Rb3PdF5 in P4/mbm by DFT-r2SCAN → Pugh's ratio B/G 3.18, P-wave velocity VP 3.03 km/s, S-wave velocity VS 1.43 km/s, mean sound velocity vm 1.60 km/s, Debye temp. 177 K, minimum lattice thermal conductivity 0.45 W/mK
Y2SnS4 in C2/m by r2SCAN+rVV10 → hull distance 97 meV atom⁻¹, cohesion energy 5.28 eV atom⁻¹, density 3.86 g cm⁻³, energy of formation including the spin-orbit interaction -1.782 eV atom⁻¹
LiGdRhSb in F-43m by DFT-r2SCAN → ΔHf -0.9 eV atom⁻¹
C6H11N3O3 in P21 by r2SCAN+rVV10 → hole effective mass mh* at 5° from [100] 1.9 m₀, hole mass 5° off the ab-plane normal 5.1 m₀, mh* along b 18 m₀
SrIn2P2 in P63/mmc by r2SCAN+rVV10 → linear pressure coefficient of Eg 98.3 meV/GPa, calculated band gap volume deformation potential -5.81 eV, calculated slope of the minimum direct gap vs. ln(V/V0) -5.81 eV, bulk modulus of elasticity 59.1 GPa
half-Heusler ThPtSn by DFT-r2SCAN → effective mass of electrons 0.42 m₀
Y3IrB7 in Cmcm by DFT-r2SCAN → CIE 1976 lightness 69, CIELAB a* 3, b* value 1, CIELAB chroma C* 4
BeBrCl in Ima2 by r2SCAN+rVV10 → average QTAIM atomic volume of Be 1.9 Å^3, average QTAIM atomic volume of Br 38.2 Å^3, average QTAIM atomic volume of Cl 32.4 Å^3